{"compound": "reduced-density amorphous InGaZnO4 (ρ = 4.75 g cm⁻³)", "system": "Zn atom (neighbours O at 1.91, 1.93, 2.00 and 2.02 Å; nearest metal Ga at 2.75 Å; 4.55 Å from the defect) at an O vacancy (charge +1; the missing O was bonded to 2 In and 1 Ga; nearest metals Ga at 1.8 Å, In at 2.1 Å, Zn at 3.3 Å, In at 3.5 Å and In at 3.7 Å)", "method": "LAK on r²SCAN geometries", "remark": "a learned potential made the glass; this form is never the stable one in HSE06", "integrated s spin density within the atom's PAW sphere [electrons]": 0.004, "atomic p spin population (PAW sphere) [electrons]": 0.004, "on-site d spin population (PAW sphere) [electrons]": 0.004}